Computed values

compound & space group & case & theory & computed energy separation between the highest filled and lowest empty states [eV] \\
\hline
monoclinic Ga$_{2}$Cu$_{2}$Se$_{3}$Te & C2 & Hg substituting for Ga, 12.5% Hg substitution & LDA & 0.000 \\